Nb2GaC [R3m], neutral Nb vacancy (site 1 of 2), 28-atom cell, from the pure elements by PET-OMat-S (machine-learned potential) → formation energy 3.73 eV
MoW$_{5}$Ta$_{6}$ [Immm, orthorhombic], neutral Ta monovacancy (VTa) (next to 1 Mo and 7 W), relative to the pure elements, supercell of 24 atoms by r2SCAN+SOC (remark: doubtful: it includes the strain energy of another functional's geometry) → formation energy 5.14 eV
ReNb$_{3}$Se$_{8}$, neutral Se monovacancy (VSe) (site 3 of 4) in a sheet, relative to the pure elements, supercell of 36 atoms by PBEsol → formation energy 2.55 eV
In$_{8}$P$_{7}$Sb [R3m, rhombohedral], neutral In monovacancy (VIn) (site 7 of 8), relative to the pure elements, supercell of 48 atoms by MACE-MPA-0+D3(BJ) (machine-learned potential) → formation energy 0.47 eV
NbZrCAs [P-3m1, trigonal], neutral As on the C site (AsC) (next to 6 Zr), relative to the pure elements, supercell of 32 atoms by MACE-MPA-0 (machine-learned potential) → formation energy 1.43 eV
4H-germanium carbide [P6$_{3}$mc, hexagonal], neutral Ge monovacancy (VGe) (site 2 of 2), 32-atom cell, C-rich growth conditions by MS-B86bl (remark: doubtful: it includes the strain energy of another functional's geometry) → formation energy 6.60 eV
Co2NiAgAl4 [Cmmm], neutral Ag-on-Al antisite, 32-atom cell, from the pure elements by MACE-MPA-0 (machine-learned potential) → formation energy 1.41 eV
Ru$_{2}$LaSiAs [I4mm, tetragonal], neutral Si monovacancy (VSi), relative to the pure elements, supercell of 25 atoms by r2SCAN → formation energy 4.38 eV
CoFe$_{2}$ [I4/mmm, tetragonal], neutral Fe monovacancy (VFe), 27-atom cell, Co-rich growth conditions by PBEsol → formation energy 2.13 eV
HgCd$_{4}$Te$_{5}$ [Cm, monoclinic], neutral H interstitial (H$_{i}$), relative to the pure elements, supercell of 30 atoms by r2SCAN+D3(BJ) (remark: doubtful) → formation energy 1.59 eV
Nb$_{5}$TaP$_{6}$ [C2, monoclinic], neutral H interstitial (H$_{i}$), relative to the pure elements, supercell of 36 atoms by r2SCAN+SOC (remark: doubtful: it includes the strain energy of another functional's geometry) → formation energy -0.20 eV
IrRu$_{2}$Hf$_{3}$ [P4/mmm, tetragonal], neutral Ru on the Ir site (RuIr), relative to the pure elements, supercell of 24 atoms by HSE06 (remark: doubtful: it includes the strain energy of another functional's geometry) → formation energy -0.10 eV
Ti$_{2}$Se$_{3}$ [P2$_{1}$/m, monoclinic], neutral Ti monovacancy (VTi) (site 2 of 2), 30-atom cell, Se-rich growth conditions by PBEsol → formation energy -0.47 eV
Ni$_{5}$Pd$_{2}$Co$_{3}$ [Cm, monoclinic], neutral Co on the Pd site (CoPd) (next to 5 Co, 3 Ni and 5 Pd), relative to the pure elements, supercell of 30 atoms by r2SCAN-L (remark: doubtful: it includes the strain energy of another functional's geometry) → formation energy 0.02 eV
MgS [Pmmn], neutral Mg vacancy (site 2 of 2), 72-atom cell, S-rich by r2SCAN+D4 → formation energy 3.20 eV
CuBaSi [P4/nmm, tetragonal], neutral H interstitial (H$_{i}$), relative to the pure elements, supercell of 24 atoms by WC (remark: doubtful: it includes the strain energy of another functional's geometry) → formation energy -0.22 eV